DFT results

## W2Mo2Se3Te5 (Pm)
r2SCAN+D3(BJ) results
E$_{f}$: -0.32 eV/atom